Simulation summary

amorphous SiO2 between TiN(001) electrodes with 1.7 more O per nm², O atom (bonded to 1 Si at 1.59 Å and 1 Ti at 1.88 Å with an angle of 148°; 3.2 Å from the defect's centre; 2.1 Å into the amorphous SiO2 from the electrode's outer plane) at O on N's site (in the electrode's outer plane) in a stack
functional: r²SCAN ΔSCF
remark: atoms' shifts narrowly missed their lab check; one small model of the interface; the oxide's binding energies are probably too high
core-level O 1s binding energy (from the Fermi level, calibrated to one measured line): 530.95 eV

otherwise adsorbate-free GaN(101̄0) surface, reaction NH3(g) + CH3* → NH2* + CH4(g) (exchange with a surface group; the molecule's H atom bonds to the surface group's C atom, and the rest of the molecule stays on the surface) at a surface In atom next to N, with an H-terminated N neighbour, 1.32 nm² supercell
functional: rev-vdW-DF2//r²SCAN+rVV10
remark: not checked against measurements
adsorption energy before reaction (negative if bound): -1.47 eV
reaction energy (from the separated reactants to the separated products): -0.67 eV
reaction energy (from the separated reactants to the adsorbed products, before desorption): -0.86 eV
desorption energy of the gaseous product: 0.20 eV

GaN, Si–Mn defect pair (Si_Ga–Mn_Ga), charge +1, spin 2, about Cs symmetry, nucleus: Mn with 4 N at 1.94 to 2.09 Å, part of the defect and with the most spin
functional: HSE
remark: transition-metal guests' couplings missed their lab check; the orbital term is left out, and may be large
principal ⁵⁵Mn hyperfine value (smallest in size): -50.6 MHz
principal ⁵⁵Mn hyperfine value (middle in size): -105 MHz
principal ⁵⁵Mn hyperfine value (largest in size): -123 MHz
core-polarization part of the isotropic ⁵⁵Mn hyperfine coupling: -237 MHz

the reaction Pt(CH3)3(Cp)* → Pt(CH3)3* + (Cp)* on Si-terminated PtSi(011) (axes b < a < c) precovered with 5.7 Cl per nm², 1.58 nm² cell
functional: rev-vdW-DF2
remark: this method missed its lab check on clean surfaces' barriers; the surface itself rearranges; the layer rearranges into a higher form than its reference, and a lower one may exist; the clean surface's value is doubtful; DFT didn't follow the whole path; it binds differently on the clean surface
energy of the transition state less that on the clean surface, both relative to the gas: 0.74 eV